| compound | symmetry | system | measured | functional | remark | result |
|---|---|---|---|---|---|---|
| monoclinic NbS2I2 | C2/m, No. 12 | - | - | DFT-r2SCAN | - | B0 14 GPa |
| tetragonal GeTe2 (germanium ditelluride) | P4_2/nmc, No. 137 | - | - | r2SCAN+D4 | - | B0 22 GPa |
| hexagonal AlBeNd3S7 | P6_3, No. 173 | - | - | DD-r2SCANH | 4f levels left out | DD-r2SCANH minimum direct gap minus fundamental gap 0.19 eV |
| orthorhombic Cs2UO4 (cesium uranate) | Cmmm, No. 65 | - | Cs2UO4 (I4/mmm): density 6.57 g/cm³ (ceramic, 298 K, theoretical density from X-ray lattice parameters, hot-pressed sample, powder XRD) | r2SCAN+rVV10 | - | crystal density 6.37 g cm⁻³; ΔE vs. competing phases 35 meV per atom; cohesive energy 5.56 eV/atom |
| tetragonal W2V7Sc6N5 | P4/nmm, No. 129 | - | - | DFT-r2SCAN | - | cell volume per atom 13.2 A^3/atom |
| tetragonal PdMo | P4/nmm, No. 129 | - | - | DFT-PBEsol | - | computed band gap 0.00 eV |
| hexagonal ZnV2N | P6_3/mmc, No. 194 | neutral v_{Zn}, Zn-rich growth conditions | - | DFT-r2SCAN | - | ΔEf 2.36 eV |
| tetragonal Cd2PbTe4 | I-42m, No. 121 | (1 0 3) surface plane | - | r2SCAN+rVV10 | - | surface energy γ 0.23 J m-2 |
| cubic BeIr6Y2 | Fm-3m, No. 225 | - | - | DFT-r2SCAN | - | net spin moment 0.00 μB/atom |
| orthorhombic ScPrS3 | Pnma, No. 62 | - | - | r2SCAN+rVV10 | - | modulus of rigidity 40 GPa; modulus of elasticity in tension 104 GPa |
| cubic DyNaO2 | Fd-3m, No. 227 | - | - | r2SCAN+rVV10, without spin-orbit coupling, averaged at 300 K, over all directions | - | ⟨mh*⟩ 4.73 mₑ |
| tetragonal SnGaHg2 | I-42d, No. 122 | - | - | r2SCAN+rVV10 | - | crystal density 10.32 g cm⁻³; ΔE vs. competing phases 108 meV per atom; cohesive energy 1.89 eV/atom; total density of states (TDOS) at EF 0.45 per eV per atom |
| monoclinic TiZrSrO5 | C2/c, No. 15 | - | - | DFT-r2SCAN | - | crystal density 4.35 g cm⁻³; ΔE vs. competing phases 59 meV per atom; cohesive energy 6.80 eV/atom |
| rhombohedral Ta5Ca2C6 | R-3m, No. 166 | - | - | DFT-r2SCAN | - | net spin moment 0.00 μB/atom |
| orthorhombic InAgZr | Pnma, No. 62 | - | - | DFT-r2SCAN | - | B0 97 GPa |
| tetragonal Mn2B (dimanganese boride) | P4/nmm, No. 129 | (0 0 1) surface plane, slab: large | - | DFT-r2SCAN | - | r²SCAN adsorption energy of H -0.15 eV; r²SCAN adsorption energy of Cl -0.53 eV; r2SCAN-calculated ΔΔE_ads(H − Cl) 0.38 eV |